DFT results

At the rev-vdW-DF2 level, manganese-site vanadium in manganese phosphorus trisulfide [C2/m] (sublattice concentration 1/6) shows a net spin moment of the cell of 2 μB and a largest spin moment on one atom of 4.157 μB.